- monoclinic GdNd4Ru8Pb15 (Pm, #6): PBE+U lattice constant a 7.578 Å, lattice constant b 4.567 Å, lattice constant c 19.32 Å, β of the conventional cell 90.60 °
- trigonal Ge2As2Te5 (P-3m1, #164), ε_biax = -3.6% in the (0001) plane: rev-vdW-DF2 lattice constant a 4.003 Å, lattice constant c 17.34 Å, density 6.441 g/cm³, mean distance to the nearest neighbour 2.875 Å, shortest distance from Te to its first shell of neighbours 2.816 Å, longest distance from Te to its first shell of neighbours 2.999 Å; vs expt.: unstrained Ge2As2Te5 (trigonal, P-3m1): a = 4.084, c = 17.01 Å, density 6.3 g/cm³ (X-ray density)
- tetragonal ordered Ba2Zr0.5Ti0.5SnO6 (I4/mmm, #139), ε_biax = +2% in the (100) plane: r2SCANh calculated smallest direct gap 3.266 eV
- monoclinic ordered Si0.375Ge0.625 (Cm, #8), ε_biax = +0.5% in the (001) plane: GFN1-xTB (tight binding) volume 24 Å³ per atom